DFT results

Task: estimate the DFT (PBEsol) result for the band of the symmetric C-H stretch of CH3 bonded to Si (3 modes per cell) at the reacting site after the step SiMe3(NMe2) → SiMe3* + NMe2* on clean alpha-Al2O3 (0001) (slab model with a cell area of 1.4 nm²) (remark: the product may have lower forms).
Answer: mean length of the stretching bonds 1.104 Å

Task: estimate the DFT (PBEsol) result for N diffusing interstitially in α-titanium (path: the lowest for long-range travel) (remark: this method missed its lab check).
Answer: lowest principal value of the saddle's elastic dipole less the ground state's orientation average (positive if it expands the crystal) -5.1 eV, middle principal value of the saddle's elastic dipole less the ground state's orientation average (positive if it expands the crystal) -1.5 eV and highest principal value of the saddle's elastic dipole less the ground state's orientation average (positive if it expands the crystal) 7.6 eV

Task: estimate the PBEsol (partly with r2SCAN force constants) + T-matrix and Boltzmann transport result for the Br_C defect in 4H-silicon carbide (4H structure, h site of the C sublattice, defect charge +3, scattering by free carriers omitted, mean over directions) (remark: the same calculation in r2SCAN missed its lab check on dopants that give free carriers; the defect's scattering is probably a little low; from a small supercell, whose images affect the defect strongly).
Answer: threshold defect concentration (lowering the lattice thermal conductivity at 300 K by 10%) 1.4e+18 cm⁻³ and threshold defect concentration (lowering the lattice thermal conductivity at 300 K by 50%) 3.9e+19 cm⁻³

Q: What does CCSD(T)//ωB97X-D3(BJ) give for the gas-phase dissociation GaMe3(PH3) → GaMe3 + PH3 (remark: not checked against measurements)?
A: The bond dissociation energy at 0 K is 0.29 eV.

Task: estimate the DFT (PBEsol) result for the open step along [11-2] on the N-ended (111) surface of TiN [Fm-3m] (unreconstructed, one layer high, from the vicinal (153) surface with terraces 4.5 Å wide, lowest-energy edge termination in PBEsol at midway chemical potentials, whose least coordinated atom is N with 3 neighbours, with 1 fewer N atom per period than the crystal and its terraces would have, for the N atom with 3 neighbours within 2.53 Å).
Answer: outward displacement from the bulk site (normal to the vicinal surface) -0.13 Å and mean change in its bond lengths from the bulk -7.9 %

Task: estimate the hybrid DFT (HSE06) result for the Ta_i defect in diamond cubic silicon (charge 0, spin 1/2, about C3v symmetry, nucleus: Si with 4 Si at 2.34 to 2.35 Å, 4.53 Å from the atom with the most spin, mean of 3 alike) (remark: sensitive to the k-mesh; the isotropic part lacks core polarization).
Answer: isotropic ²⁹Si hyperfine coupling a -16.6 MHz and axial ²⁹Si hyperfine coupling b (A∥ = a + 2b) -0.58 MHz

Task: estimate the DFT (PBEsol) result for Pd diffusion along the Σ9 (221)[1-10] symmetric tilt grain boundary in fcc Au (remark: the same calculation in r2SCAN missed its lab check).
Answer: segregation energy from its most stable site in bulk Au (negative if bound) 0.03 eV

Q: What does scalar-relativistic LDA give for an isolated pair of neutral P and Hf atoms (lowest electronic state found, relative to the separate atoms) (remark: not checked against measurements; lacks spin-orbit coupling, which matters here)?
A: The interaction energy (0.9 Å apart) is 186.7 eV, the interaction energy (1 Å apart) is 116.7 eV, the interaction energy (1.1 Å apart) is 73.03 eV, the interaction energy (1.2 Å apart) is 45.92 eV, the interaction energy (1.3 Å apart) is 28.81 eV and the interaction energy (1.4 Å apart) is 17.21 eV.

Task: estimate the ωB97M-V//ωB97X-D3(BJ) result for the gas-phase dissociative electron attachment e⁻ + EtNH2 → CH2NH2 + CH3⁻ (parent molecule: ethylamine) (remark: not checked against measurements).
Answer: thermochemical threshold energy at 0 K 3.42 eV

Task: estimate the r2SCAN+rVV10 on rescaled rev-vdW-DF2 geometries result for B_Ti in C49-TiSi2(021) (Si termination, site depth 1.0 Å) (axes a < c < b, B relaxes off the site) (remark: the same calculation in rev-vdW-DF2 missed its lab check on pure metals; the real surface would probably be partly covered by its own adatoms; a host atom moved far off its site; metastable, as a structure with a displaced host atom lies lower).
Answer: substitution energy (B taken from gaseous BH3 minus 3/2 H2, Ti returned to solid Ti) 2.34 eV

Q: What does r2SCAN with HSE06 band edges + a polaron self-interaction correction give for the Cd_Si defect in sinoite (disilicon dinitride oxide)?
A: The zero phonon line (electron capture at charge -1) is 4.06 eV, the relaxation energy (electron capture at charge -1) is 0.91 eV, the mean phonon energy (electron capture at charge -1) is 96 meV, the lower bound on the Huang Rhys factor (electron capture at charge -1) is 9.5, the classical barrier to nonradiative capture (electron capture at charge -1) is 2.73 eV and the emission width at 300 K (electron capture at charge -1) is 0.71 eV.

Q: What does B3LYP-D4/C-PCM give for the second transition state in the aqueous oxidation of the Si-Si bond of SiF-Si at a corner of a ten-atom cage cut from silicon and capped with H, as on a (111) face (a cluster model of silicon) by H2O2 (3 further explicit waters, etchant at 1 mol/L, multistep oxidation; at this point: Si-O forms, Si-Si breaks, O-O breaks and 2 H transfers)?
A: The Si-Si distance (bond to the leaving group) is 2.499 Å and the magnitude of the imaginary frequency is 352 cm-1.

Q: What does DFT (r2SCAN) give for a Si vacancy with added H near the interface of SiO2 on the polar faces of 4H-SiC (3.2 Å into the 4H-SiC from interface 1, the Si face, (0001), of 4H-SiC against SiO2) (remark: one site in one model; not checked against measurements)?
A: The binding energy (positive if bound) relative to interstitial H 7.0 Å into the 4H-SiC (Fermi level at mid-gap of 4H-SiC) is 4.13 eV and the binding energy (positive if bound) relative to interstitial H 7.0 Å into the 4H-SiC (Fermi level at the CBM of 4H-SiC) is 3.14 eV.

Task: estimate the RPBE result for the C atom at the [1-100]-axis symmetric tilt grain boundary on the (11-23) plane of hcp Ru (area per solute atom of 0.83 nm²) (remark: the same calculation in r2SCAN missed its lab check).
Answer: segregation energy from an interstitial site in bulk Ru (negative if bound) (most stable site) -1.07 eV

Q: What does r2SCAN+rVV10 give for a free-standing (110) film of 4 cation layers cut from rutile (P42/mnm) SnO2 (2×1 cell, with 2 × (O replaced by 2 F) on each face per 43 Å² cell) (remark: not checked against measurements; the k-mesh can miss a band edge)?
A: The electron affinity (from the bulk band edge, mean of both faces) is 8.10 eV.

Task: estimate the PBEsol ΔSCF on r2SCAN geometries result for a vacancy of O next to a vacancy of O in InGaZnO4 [P2/m] (Ga and Zn ordered in rows, charge +2, on the O site with 1 Zn at 1.98 Å and 3 In at 2.15 to 2.17 Å, atom: O with 2 Ga at 1.89 to 1.93 Å and 2 Zn at 2.04 to 2.09 Å, 4.3 Å from the defect) (remark: such values missed their lab check).
Answer: core-level O 1s binding-energy shift (relative to the same site in the perfect crystal) 0.94 eV and core-level O 1s binding-energy shift (relative to the mean over O's sites in the perfect crystal) 1.21 eV

Task: estimate the PW6B95-D3(BJ)//ωB97X-D3(BJ) result for the gas-phase insertion pathway from SiCl(CH3)3 + SiH2 to CH3Si(CH3)2SiH2Cl (remark: the same calculation in ωB97M-V missed its lab check on activation energies).
Answer: activation enthalpy at 298 K (from separated reactants, singlet path) -21.8 kJ/mol

Q: What does rev-vdW-DF2//r2SCAN+rVV10 give for MoCl5 adsorbed on a full inhibitor layer of (tert-butyl)(dimethylamino)dimethylsilane (bound by SiMe2(tBu)(NMe2) + H* → SiC6H15* + C2H7N; 2.1 per nm²) on amorphous SiO2 with 4.1 OH per 100 Å² of surface (1.45 nm² periodic slab model) (remark: not checked against measurements; one patch of a glass that a learned potential made; the slab has a lower form)?
A: The molecular adsorption energy (negative if bound) is -0.65 eV.

Task: estimate the RPBE on r2SCAN geometries result for vacancy-mediated Au diffusion in molybdenum disilicide [I4/mmm, No. 139] (substitutional on the Mo site, paired with V_Mo) (remark: not checked against measurements; may not be converged with the cell's size).
Answer: solute-vacancy binding energy (positive if they attract) 0.35 eV

Q: What does a collision-limit estimate on ωB97M-V//PBE0-D3(BJ) with Lindemann falloff give for the gas-phase reaction AlH2(iPr-amd) → AlH(iPr-amd) + H (iPr-amd: N,N'-diisopropylacetamidinate) (remark: not checked against measurements)?
A: The log10 of an upper bound on the rate constant in s⁻¹ (300 °C, in 100 Pa of N2) is -17.6.

Task: estimate the HSE06 ΔSCF on r2SCAN+rVV10 geometries result for an In atom (bonded to 3 C, and to N of the surface) of intact adsorbed InMe3 on amorphous Si3N4 with 4.3 NH2 and 4.3 NH per nm² (coverage 0.86 per nm²) (remark: its lab check passed, but had no case like this; one small patch, and a learned potential made the glass; the surface is metastable, as it has a lower form; its calibration, in a metal, may not carry over; at best metastable, as a reacted form is lower).
Answer: core-level In 3d5/2 binding energy (from the vacuum level of the adsorbate-free surface, calibrated to one measured line) 447.86 eV

Task: estimate the DFT (PBEsol) result for Cr3Si-type AlMo3 (geometry optimized at the r²SCAN level).
Answer: ballistic conductance per area (across the (001) plane) 0.554 ×10¹⁵ S/m², ballistic conductance per area (across the (110) plane) 0.488 ×10¹⁵ S/m² and ballistic conductance per area (across the (111) plane) 0.497 ×10¹⁵ S/m²

Task: estimate the ωB97M-V without VV10//ωB97X-D3(BJ) result for gaseous SnBrI2 (name: bromodiiodotin).
Answer: dipole moment 1.41 D

Q: What does optB88-vdW//rev-vdW-DF2 give for the net ALD reaction Ni(CH2CHCH2)2(g) + 2/3 Si3H8(g) → NiSi2(s) + 14/3 H2(g) + 3 C2H2(g) (remark: this method missed its lab check, putting depositions too far uphill)?
A: The electronic reaction energy is 4.78 eV, the reaction free energy with each gas at 1 bar (200 °C) is 0.47 eV, the reaction free energy with each gas at 1 bar (300 °C) is -0.28 eV and the reaction free energy with each gas at 1 bar (400 °C) is -1.05 eV.